DFT results

α-TeO2 (space group P41212), chlorine at an interstitial site (Cl_i) by r2SCAN (remark: this charge state isn't settled) -> Q_Bader(Cl), q = +3 0.19 e
InAlP2 (space group P-4m2), Cl on P's site by r2SCAN -> Q_Bader(Cl), q = +2 -0.84 e, Q_Bader(Cl), q = 0 -0.94 e